Calculated properties

At the r2SCAN molecular dynamics level, the recoil ejection of Se from the surface of single-layer WSe2 (outward normal impulse on an outermost selenium atom bound to the surface via 3 tungsten neighbors, recoil energy 6.259 eV, one trajectory in a 1.51 nm² simulation cell at 0 K) shows a maximum restoring force on the Se atom of 3.99 eV/Å, a vertical distance risen by Se at the point of strongest force of 0.65 Å, a polar ejection angle θ as the Se clears the surface of 1 deg, an E_kin,∥(Se) on clearing the surface of 0.00 eV, a slab kinetic energy as the Se atom clears the surface of 0.28 eV and a max. displacement in the slab as the Se gets clear of 0.21 Å.